Computed values

Crystal & Space group & Case & Theory & Remark & Energy of formation [eV] \\
\hline
RhPt$_5$Zn$_6$ & P2/m & neutral missing Pt atom (v$_{Pt}$) (next to 4 Pt and 8 Zn), 24 atoms per supercell, pure elements as reference & PET-OMAD-S (machine-learned potential) & - & 1.39 \\
Li$_4$Fe$_3$CoO$_8$ & C2/m & neutral missing O atom (v$_{O}$) (site 2 of 3), 32 atoms per supercell, pure elements as reference & HSE06 & doubtful: it includes the strain energy of another functional's geometry & 3.83 \\
NbW$_3$Se$_4$Te$_4$ & P3m1 & neutral W antisite on the Se site (W$_{Se}$) (site 2 of 4), 36 atoms per supercell, pure elements as reference & MACE-MPA-0 (machine-learned potential) & doubtful: it includes the strain energy of another functional's geometry & 4.68 \\
ordered In$_{0.5}$Al$_{0.5}$P$_{0.5}$As$_{0.5}$ & Pmm2 & neutral As antisite on the Al site (As$_{Al}$) (next to 4 As), 32 atoms per supercell, pure elements as reference & vdW-DF2 & - & 2.37 \\
TiSnPt$_2$S$_8$ & P2/m & neutral S antisite on the Pt site (S$_{Pt}$) (site 2 of 2), 24 atoms per supercell, pure elements as reference & r2SCAN+rVV10 & - & 2.74 \\
Ag$_5$In$_4$ & P-1 & neutral missing In atom (v$_{In}$) (next to 9 Ag and 3 In), 36-atom host supercell, In-rich regime & GGA-PBEsol & - & 0.58 \\
ordered PtSSe$_{0.5}$Te$_{0.5}$ & P2/m & neutral S antisite on the Te site (S$_{Te}$), 24 atoms per supercell, pure elements as reference & rVV10 & - & -0.25 \\
TiMo$_7$ & R-3m & neutral missing Mo atom (v$_{Mo}$) (site 3 of 3), 32-atom host supercell, Ti-rich regime & r²SCAN & doubtful & 3.90 \\
ordered Ge$_{0.5}$Si$_2$Sn$_{0.5}$C$_2$ & Cm & neutral C antisite on the Si site (C$_{Si}$) (4-fold site), 30 atoms per supercell, pure elements as reference & r2SCAN-L & doubtful: it includes the strain energy of another functional's geometry & 3.80 \\
Ge2Si & P21 & neutral Ge vacancy (site 4 of 4), 24-atom cell, Si-rich & HSE06 & doubtful: it includes the strain energy of another functional's geometry & 3.04 \\
Ba$_2$Ir$_3$AgSn$_4$ & P-4m2 & neutral Ir self-interstitial (Ir$_{i}$), 30 atoms per supercell, pure elements as reference & r²SCAN & - & 1.27 \\
O9 S2 U1 & P-1, triclinic & neutral Cu interstitial, 24-atom cell, μi = μi(pure element) & GGA-PBEsol & - & 1.02 \\
Ca$_2$HfPt$_4$Ga$_3$ & P-4m2 & neutral Hf antisite on the Pt site (Hf$_{Pt}$) (site 2 of 3), 30 atoms per supercell, pure elements as reference & r2SCAN+SOC & doubtful: it includes the strain energy of another functional's geometry & 1.66 \\
LiScTl$_2$F$_6$ & Fm-3m & neutral Tl self-interstitial (Tl$_{i}$), 40 atoms per supercell, pure elements as reference & LDA & doubtful: it includes the strain energy of another functional's geometry & 3.52 \\
Ta$_5$Si$_3$N & P6$_3$/mcm & neutral missing Ta atom (v$_{Ta}$) (8-fold site), 36 atoms per supercell, pure elements as reference & GGA-PBEsol & - & 1.50 \\
Sr$_2$RhCoSi$_2$ & P-4m2 & neutral missing Sr atom (v$_{Sr}$), 24 atoms per supercell, pure elements as reference & HSE06 & doubtful: it includes the strain energy of another functional's geometry & 2.55 \\
Mn & P6$_3$/mmc & neutral Mn self-interstitial (Mn$_{i}$), 36 atoms per supercell, pure elements as reference & N12 & doubtful: it includes the strain energy of another functional's geometry & 3.23 \\
ordered Sc$_{0.4}$Al$_{0.6}$N & Imm2 & neutral missing Sc atom (v$_{Sc}$), 50 atoms per supercell, pure elements as reference & GGA-PBEsol & doubtful & 9.41 \\
AgCu$_2$ & I4/mmm & neutral missing Ag atom (v$_{Ag}$), 27-atom host supercell, Cu-rich regime & BLYP & doubtful: it includes the strain energy of another functional's geometry & 0.25 \\
Cu$_6$SnO$_8$ & Fm-3m & neutral Cu self-interstitial (Cu$_{i}$), 30 atoms per supercell, pure elements as reference & r²SCAN & - & 2.03 \\
K$_2$VFCl$_4$ & P4/mmm & neutral missing vanadium atom (Va$_{V}$), 32 atoms per supercell, pure elements as reference & vdW-DF-cx & doubtful: it includes the strain energy of another functional's geometry & 5.18 \\
LaN$_2$ & I4/mmm & neutral missing N atom (v$_{N}$), 24-atom host supercell, La-rich regime & LAK & doubtful: it includes the strain energy of another functional's geometry & -2.06 \\
InSiTe$_3$ & - & neutral missing In atom (v$_{In}$) in a sheet, 30 atoms per supercell, pure elements as reference & LDA & doubtful: it includes the strain energy of another functional's geometry & 3.14 \\
Sr$_4$Fe$_3$IrSi$_4$ & P-4m2 & neutral missing Fe atom (v$_{Fe}$) (site 3 of 3), 24 atoms per supercell, pure elements as reference & GGA-PBEsol & - & 1.24 \\